We ran transition-state theory on rev-vdW-DF2//r2SCAN+rVV10 on the reaction [C2H2N3]* + Ru(EtCp)2 → EtCp* + [C2H2N3]Ru(EtCp)* (Ru(EtCp)2 = bis(ethylcyclopentadienyl)ruthenium) at a full inhibitor layer of 1,2,4-triazole (bound by triazole → C2H2N3* + ½ H2; 5.4 per nm²) on bare Cu(111) slab (1.48 nm² periodic slab, gas held at 10 Pa) (remark: not checked against measurements; from a constrained structure, not a true saddle; its electronic state is in doubt; the final products' energy is unknown; with estimated vibrations) and found that its log10(r_net / s⁻¹) per site at 150 °C, competing reactions neglected is -42.4, its log10(r_net / s⁻¹) per site at 250 °C, competing reactions neglected is -34.4 and its log10(r_net / s⁻¹) per site at 350 °C, competing reactions neglected is -28.9.
When the reaction Cl* + Hf(OtBu)4 → OtBu* + HfCl(OtBu)3 (Hf(OtBu)4 = tetrakis(tert-butoxo)hafnium) on chlorinated monoclinic HfO2(-111), with 2.3 terminal Cl and 6.9 bridging Cl per nm² (1.31 nm² cell, gas at 10 Pa) is calculated with transition-state theory on optB88-vdW//r2SCAN+rVV10 (remark: r2SCAN+rVV10 missed its lab check on sticking probabilities; a higher saddle may lie on the way; crowded by its periodic images; includes the strain of a crowded layer), the log10(r_net / s⁻¹) per site at 150 °C, competing reactions neglected is -16.8, the log10(r_net / s⁻¹) per site at 250 °C, competing reactions neglected is -14.8, the log10(r_net / s⁻¹) per site at 350 °C, competing reactions neglected is -13.5 and the log10(r_net / s⁻¹) per site at 450 °C, competing reactions neglected is -12.5.
When the reaction Hf(NMe2)4 → Hf(NMe2)3* + NMe2* (Hf(NMe2)4 = tetrakis(dimethylamido)hafnium) at a full inhibitor layer of 1-hexene (bound by BuCHCH2 → C6H11* + ½ H2; 3.4 per nm²) on bare W(110) (1.48 nm² cell, gas at 10 Pa) is calculated with transition-state theory on r2SCAN+rVV10 (remark: not checked against measurements; from a constrained structure, not a true saddle; the final products' energy is unknown; with estimated vibrations), the log10(r_net / s⁻¹) per site at 150 °C, competing reactions neglected is -42.9, the log10(r_net / s⁻¹) per site at 250 °C, competing reactions neglected is -36.1 and the log10(r_net / s⁻¹) per site at 350 °C, competing reactions neglected is -31.4.
When the reaction RuCp2 → Ru(C5H5)* + C5H5* (opening one of the surface's Si-O bonds; RuCp2 = bis(cyclopentadienyl)ruthenium) on a-SiO₂ surface terminated by 4.1 Si-CH₃ nm⁻² (1.45 nm² periodic slab, gas held at 10 Pa) is calculated with transition-state theory on rev-vdW-DF2//r2SCAN+rVV10 (remark: this method missed its lab check on sticking probabilities; may include the release of crowding strain; one patch of a glass that a learned potential made; the product can fall back, so it assumes a further step that takes 1 s; the saddle may be that of another motion; the slab may have a lower form), the log10(r_net / s⁻¹) per site at 150 °C, competing reactions neglected is -58.1, the log10(r_net / s⁻¹) per site at 250 °C, competing reactions neglected is -49.5, the log10(r_net / s⁻¹) per site at 350 °C, competing reactions neglected is -43.5 and the log10(r_net / s⁻¹) per site at 450 °C, competing reactions neglected is -39.2.
We ran transition-state theory on r2SCAN+rVV10 on the reaction CoCp2 → Co(C5H5)* + C5H5* (CoCp2 = bis(cyclopentadienyl)cobalt) at a full inhibitor layer of butanethiol (bound by BuSH → C4H9S* + ½ H2; 6.1 per nm²), less one molecule per cell, on bare Co(0001) slab (1.47 nm² periodic slab, gas held at 10 Pa) (remark: not checked against measurements; a surface atom is drawn up, over an unknown barrier; from a constrained structure, not a true saddle; the final products' energy is unknown; the inhibitors move aside, over an unknown barrier; with estimated vibrations) and found that its log10(r_net / s⁻¹) per site at 150 °C, competing reactions neglected is -43.8, its log10(r_net / s⁻¹) per site at 250 °C, competing reactions neglected is -35.7 and its log10(r_net / s⁻¹) per site at 350 °C, competing reactions neglected is -30.1.
We ran transition-state theory on optB88-vdW//r2SCAN+rVV10 on the reaction Hf(NMe2)4 → Hf(NMe2)3* + NMe2* (Hf(NMe2)4 = tetrakis(dimethylamido)hafnium) at a full inhibitor layer of phenol (bound by phenol → C6H5O* + ½ H2; 2.5 per nm²), less one molecule per cell, on bare Ru(0001) (1.57 nm² cell, gas at 10 Pa) (remark: not checked against measurements; the inhibitors move aside, over an unknown barrier; with estimated vibrations) and found that its log10(r_net / s⁻¹) per site at 150 °C, competing reactions neglected is -3.9, its log10(r_net / s⁻¹) per site at 250 °C, competing reactions neglected is -4.4 and its log10(r_net / s⁻¹) per site at 350 °C, competing reactions neglected is -4.7.
When the reaction RuO4 → RuO3* + O* at a full inhibitor layer of 1,2,4-triazole (bound by triazole → C2H2N3* + ½ H2; 5.6 per nm²) on pristine (100) surface of TiN (1.78 nm² periodic slab, gas held at 10 Pa) is calculated with transition-state theory on optB88-vdW//r2SCAN+rVV10 (remark: not checked against measurements; from a constrained structure, not a true saddle; the top may be a constrained point on the way into the layer; with estimated vibrations), the log10(r_net / s⁻¹) per site at 350 °C, competing reactions neglected is -8.3.
We ran transition-state theory on optB88-vdW//r2SCAN+rVV10 on the reaction O-H* + WCl5 → O-WCl4* + HCl at a full inhibitor layer of bis(dimethylamino)dimethylsilane (bound by SiMe2(NMe2)2 + H* → SiC4H12N* + C2H7N; 1.8 per nm²) on a-Al₂O₃ with an OH site density of 7.2 sites/nm² (1.11 nm² periodic slab, gas held at 10 Pa) (remark: not checked against measurements; from a constrained structure, not a true saddle; one patch of a glass that a learned potential made; the slab has a lower form; the top may be a constrained point on the way into the layer; with estimated vibrations) and found that its log10(r_net / s⁻¹) per site at 250 °C, competing reactions neglected is 2.3, its log10(r_net / s⁻¹) per site at 400 °C, competing reactions neglected is 1.6 and its log10(r_net / s⁻¹) per site at 550 °C, competing reactions neglected is 1.2.
We ran transition-state theory on rev-vdW-DF2//r2SCAN+rVV10 on the reaction CoCp(CO)2 → Co(C5H5)(CO)* + CO* (CoCp(CO)2 = dicarbonyl(cyclopentadienyl)cobalt) on bare Mo(110) (1.12 nm² cell, gas at 10 Pa) (remark: this method missed its lab check on sticking probabilities; a structure isn't fully relaxed; the adsorbed molecule has a nearly broken bond; the product can fall back, so it assumes a further step that takes 1 s) and found that its log10(r_net / s⁻¹) per site at 150 °C, competing reactions neglected is 0.3, its log10(r_net / s⁻¹) per site at 250 °C, competing reactions neglected is 0.5, its log10(r_net / s⁻¹) per site at 350 °C, competing reactions neglected is 0.5 and its log10(r_net / s⁻¹) per site at 450 °C, competing reactions neglected is 0.6.
When the reaction Mo(C6H6)(C6H6·H)* + H2 → Mo(C6H6·H)(H2)* + C6H6 (with the co-reactant's H-H bond parted) on amorphous Ta₂O₅ with 4.7 OH·nm⁻² following the surface reaction O-H* + Mo(C₆H₆)₂ → O-Mo(C₆H₆)(C₆H₆·H)* (1.27 nm² periodic slab, gas held at 10 Pa) is calculated with transition-state theory on rev-vdW-DF2//r2SCAN+rVV10 (remark: not checked against measurements; a lower path may exist; from a constrained structure, not a true saddle; one patch of a glass that a learned potential made; the slab has a lower form; with estimated vibrations), the log10(r_net / s⁻¹) per site at 150 °C, competing reactions neglected is -8.9, the log10(r_net / s⁻¹) per site at 250 °C, competing reactions neglected is -6.4, the log10(r_net / s⁻¹) per site at 350 °C, competing reactions neglected is -4.8 and the log10(r_net / s⁻¹) per site at 450 °C, competing reactions neglected is -3.5.
When the reaction Ru(C5H5)* + H2 → RuH(C5H5)* + H* (with that H on an atom that held the fragment) on amorphous WO3 with 4.1 OH per nm² (a model of tungsten's native oxide), carrying the product of O-H* + RuCp2 → O-Ru(C5H5)* + CpH (1.46 nm² periodic slab, gas held at 10 Pa) is calculated with transition-state theory on rev-vdW-DF2//r2SCAN+rVV10 (remark: not checked against measurements; one patch of a glass that a learned potential made; the path was followed in a higher electronic state; the precursor's own reaction is doubtful; the product can fall back, so it assumes a further step that takes 1 s), the log10(r_net / s⁻¹) per site at 150 °C, competing reactions neglected is -21.6, the log10(r_net / s⁻¹) per site at 250 °C, competing reactions neglected is -19.5, the log10(r_net / s⁻¹) per site at 350 °C, competing reactions neglected is -18.0 and the log10(r_net / s⁻¹) per site at 450 °C, competing reactions neglected is -17.0.